Computed values

* NaNdTiO4 [P4/nmm]: r²SCAN (remark: 4f levels left out) energy above the convex hull 0.0 meV/atom, volumetric mass density 5.14 g/cc